compound  symmetry  system  method  remark  result  lab value
hexagonal AlCoLa$_3$S$_7$  P6$_3$, hexagonal  FM state  B1WC  -  theoretical bandgap 1.7 eV  -
rhombohedral AgAl$_3$Cu$_3$  R3m, rhombohedral  -  PBEsol  -  V/N 14 Å³/atom  -
monoclinic AgI$_4$Li$_3$  Pc, monoclinic  -  MACE-MPA-0 (machine-learned potential)  -  v$_t$ (polycrystal) 1.076 km/s; Debye temperature derived from elastic moduli 110.8 K  -
Zr3TiS2Se6  C2/m  -  rev-vdW-DF2  -  heat of formation -1.4 eV atom⁻¹  -
tetragonal Nb$_2$Sn  I4/mmm, tetragonal  -  r²SCAN  -  elastic stiffness coefficient c$_{13}$ 109.3 GPa; elastic stiffness coefficient c$_{33}$ 289.0 GPa; elastic stiffness coefficient c$_{44}$ 89.39 GPa; ν$_{VRH}$ 0.279; longitudinal wave speed c$_L$ in a polycrystal 5.577 km/s; v$_t$ (polycrystal) 3.087 km/s  -
HfZr2CoNi2Al3  Amm2  -  PBEsol  -  density of states within about 0.2 eV of the Fermi energy 0.695 states/eV per atom  -
tetragonal Fe$_2$MgMnN  P4/mmm, tetragonal  +2% (001) biaxial strain, out-of-plane dimension fixed  HSE06  -  density of states within about 0.2 eV of the Fermi energy 0.272 states/eV per atom; spin polarisation in the vicinity of the Fermi level -62.70 %; largest local magnetic moment (spin contribution) 3.129 μB  -
alpha-La$_2$O$_6$W  -  -2.25% (001) biaxial strain, out-of-plane dimension fixed  PBEsol  -  conduction-band effective mass 1.49 m_e  -
Bi3O4I  P4/mmm  -  MACE-MPA-0 (machine-learned potential)  -  elastic stiffness coefficient c$_{44}$ 9.43 GPa; ν$_{VRH}$ 0.326; longitudinal wave speed c$_L$ in a polycrystal 3.183 km/s; v$_t$ (polycrystal) 1.617 km/s; Debye temperature derived from elastic moduli 198.8 K  -
lithium aluminum diselenide  Pmm2, #25  -  r²SCAN  -  onset energy of strong light absorption (abs. coeff. 10/μm) 4.505 eV; R(589 nm) 15.80 %; optical constant n at 589 nm 2.319; k (589 nm) 0.000; optical constant n at 193 nm 2.442; k (193 nm) 1.611  -
trigonal Mg$_5$Se$_3$Te$_3$Zn  P3m1, trigonal  -  r²SCAN  -  theoretical bandgap 2.3 eV  -
Ti2NiZn5  I4/mmm  -  LDA  -  density of states within about 0.2 eV of the Fermi energy 0.701 states/eV per atom  -
trigonal B$_2$CdF$_2$O$_3$  P31m, trigonal  -  LDA  -  theoretical minimum direct energy gap 2.925 eV  -
triclinic FInTe  P$\bar{1}$, triclinic  -  PBEsol+D3  -  theoretical bandgap 0.9 eV  -
monoclinic MgO$_{12}$V$_5$  C2, monoclinic  uniaxial [100] strain of +1%  r2SCAN+rVV10  -  largest local magnetic moment (spin contribution) 2.028 μB  -
trigonal AuCoCu$_3$In  P3m1, trigonal  with the lattice vectors of PdAuCu$_3$In  HSE06  -  magnetization M 0.3 μ_B/atom  -
IrNiCu2  C2/m  -2% biaxial strain in the (100) plane  PBEsol  -  density of states within about 0.2 eV of the Fermi energy 0.910 states/eV per atom; average electron speed at the Fermi level 3.037 10⁵ m/s; strain energy E$_s$ 15.39 meV per atom; avg. in-plane stress (+ = tension) -10.99 GPa  -
orthorhombic ordered PbSe$_{0.25}$S$_{0.75}$  Cmmm, orthorhombic  -  PBEsol  -  V/N 26 Å³/atom  -
orthorhombic C$_4$NTi$_5$  Immm, orthorhombic  biaxially strained by +2.25% in the (010) plane  revTPSS  -  density of states within about 0.2 eV of the Fermi energy 0.207 states/eV per atom  -
monoclinic Al$_3$BaCu$_6$Eu$_2$  C2/m, monoclinic  biaxially strained by +3.6% in the (010) plane  HSE12s  -  density of states within about 0.4 eV of the Fermi energy 0.426 states/eV per atom; spin polarisation in the vicinity of the Fermi level -5.43 %; largest local magnetic moment (spin contribution) 7.020 μB  -
hexagonal PoZn  P6$_3$mc, hexagonal  -  HSE06  -  lowest optical phonon frequency at Γ (imaginary shown as negative) 30.25 cm^-1  -
tetragonal CrO  P4$_2$/mmc, tetragonal  -  PBEsol  not the ground state  magnetization M 1.6 μ_B/atom  -
rhombohedral As$_5$Ga$_3$In$_3$P  R3, rhombohedral  -  PBEsol  -  theoretical bandgap 0.0 eV  -
Al3GaSe6  Cm  +1.5% biaxial strain in the (001) plane  PET-OMAD-S (machine-learned potential)  -  strain energy E$_s$ 2.094 meV per atom; avg. in-plane stress (+ = tension) 0.829 GPa  -
In3BP3As  P3m1  -  HSE06  -  theoretical bandgap 0.0 eV  -
cubic Kr  Fm$\bar{3}$m, cubic  -  HSE06+D3  -  V/N 56 Å³/atom  -
tetragonal PdY$_3$Zn$_2$  P4/mmm, tetragonal  -  PET-OMat-S (machine-learned potential)  -  V/N 22 Å³/atom  -
cubic GaNiPdRh  F$\bar{4}$3m, cubic  -  LDA  -  magnetization M 0.2 μ_B/atom  -
ordered RbK0.5Na0.5CuSb  Pm, #6  keeping the Rb2KNaCu2As2 lattice  PBEsol  -  conduction-band effective mass 0.39 m_e  -
cubic F$_2$O  Fm$\bar{3}$m, cubic  -  SevenNet-0 (machine-learned potential)  doubtful: it includes the strain energy of another functional's geometry  heat of formation 1.1 eV atom⁻¹  -
orthorhombic GeSb  Pmna, orthorhombic  -  PBEsol  -  density of states within about 0.4 eV of the Fermi energy 0.450 states/eV per atom  -
FeB-type TiSi  Pnma  +3.6% shear strain between [001] and [100]  PBEsol  -  theoretical bandgap 0.0 eV  unstrained TiSi (Pnma): band gap 0 eV (metallic, no gap)